Simulation summary

[r2SCAN] Y8Ir3Pd21 in Fm-3m: net spin moment = 0.00 μB per atom
[r2SCAN+rVV10] zinc bromide in R-3m: net spin moment = 0.00 μB per atom
[LDA] TiVB2C in R-3m: net spin moment = 0.00 μB per atom
[r2SCAN+rVV10] LaGeSe3 in P21/c: net spin moment = 0.00 μB per atom
[r2SCAN+rVV10] Ba7Hf4O15 in I4/mmm: net spin moment = 0.00 μB per atom
[r2SCAN+rVV10] CsTi11Bi3 in P-3m1: net spin moment = 0.00 μB per atom
[PBEsol] Ti2NbAu2B4 in P-3m1: net spin moment = 0.00 μB per atom
[r2SCAN+rVV10] HoErTaB6 in P6mm (remark: 4f moments left out): net spin moment = 0.00 μB per atom
[r2SCAN] KZr8N4Te8 in R-3m: net spin moment = 0.00 μB per atom
[r2SCAN+rVV10] Ba4NbBi4 in P42/nmc: net spin moment = 0.11 μB per atom
[optB86b-vdW] LaGeBi2 in Pmma: net spin moment = 0.00 μB per atom
[r2SCAN] YNiSi3 in Cmmm: net spin moment = 0.00 μB per atom